crystal  case  method  remark  result
CH₃OH* → CH₂OH* + H* on Ru(0001) precovered with 5.9 CH₃/nm²  1.02 nm² of surface per periodic cell  rev-vdW-DF2  not checked against measurements  reaction energy with each species adsorbed separately -0.27 eV
hydroxylated HfO₂(1̄11) of the monoclinic phase, with 2.3 terminal and 2.3 bridging OH groups per nm²  reaction O-H* + SiBr4 → O-SiBr3* + HBr (first ligand exchange), calculated in a cell of 1.31 square nanometers  RPBE//r²SCAN+rVV10  not checked against measurements; other bonds change too  E(separated products) − E(separated reactants) 0.22 eV; energy cost of releasing the product molecule from the surface into the gas phase -0.98 eV
fluorinated β-Ga₂O₃(010) with 11.6 F/nm²  ligand transfer F* + SiHCl(CH3)2 → Cl* + SiHF(CH3)2, which hands Cl to a top Ga atom (originally bonded to 3 F and 2 O), simulation cell with a 1.37 nm² cross-section parallel to the surface  ωB97M-V//r²SCAN+rVV10  not checked against measurements; the ligand ends on another atom; the surface is metastable, as it has a lower form  E(separated products) − E(most strongly bound state found) 1.18 eV
surface reaction MoF₅* + SiCl₃* → MoF₄* + SiCl₃F* on the mixed Mo/Si-terminated (110) surface of tetragonal MoSi₂  -  optB88-vdW//rev-vdW-DF2  this method puts whole depositions too far uphill  reaction energy with each species adsorbed separately -1.02 eV
(110) RuAl with 6.0 Cl nm⁻² on its terrace  etch step *RuCl3 + *Cl → RuCl4(g) (the Ru is an adatom, and takes Cl from the terrace), simulation cell with a 1.00 nm² cross-section parallel to the surface  r²SCAN+rVV10  not checked against measurements; r2SCAN+rVV10's magnetism here may be an artefact  energy of reaction to the adsorbed products, desorption energy not included -0.17 eV
PF₂O(ads) → PFO(ads) + F(ads) on the Rh(100) surface  -  r²SCAN+rVV10//rev-vdW-DF2  not checked against measurements  reaction energy with each species adsorbed separately 0.01 eV
amorphous InGaZnO4 with 6.9 OH per nm²  reaction O-H* + SnBr4 → O-SnBr3* + HBr (first ligand exchange), 1.16 nm² cell  r²SCAN+rVV10  not checked against measurements; one patch of a glass that a learned potential made; other bonds change too  E(separated products) − E(separated reactants) -0.51 eV; energy of the adsorbed products relative to the separated reactants, prior to desorption -0.92 eV; energy cost of releasing the product molecule from the surface into the gas phase 0.41 eV
the reaction SiH2N(C(CH3)(NCH3))(CH3)* → SiHN(C(CH3)(NCH3))(CH3)* + H* on Ni/Si-terminated NiSi(010) (axes b < a < c)  -  optB88-vdW//rev-vdW-DF2  not checked against measurements  reaction energy with each species adsorbed separately -0.29 eV